Simulation summary

Compound & Symmetry & Theory & Result \\
\hline
Ga$_{8}$PtMg$_{2}$ & #123 & r2SCAN & bare Drude plasma energy 7.02 eV; minimum unscreened plasma energy over polarizations 6.50 eV; lowest plasmon energy ħω_pl 14.15 eV; plasmonic figure of merit −ε′/ε″ at 633 nm 0.86; solar absorptance of an opaque sample 19 %; visible light transmittance of a 10 nm film 11 % \\
GaIr$_{2}$LaP & #129 & r2SCAN & bare Drude plasma energy 4.20 eV; minimum unscreened plasma energy over polarizations 3.60 eV; lowest plasmon energy ħω_pl 16.41 eV; solar absorptance of an opaque sample 48 %; visible light transmittance of a 10 nm film 30 %; hyperbolic bandwidth 0.00 eV \\